Calculated properties

## Cr2SrF6 (No. 162)
r²SCAN results
formation energy: -3.08 eV/atom